Calculated properties

* MgAlGaHfO6 (R3): WC (remark: doubtful: it includes the strain energy of another functional's geometry) formation energy referenced to the R3 phases of MgGa2HfO6 and MgAl2HfO6 3.939 meV/atom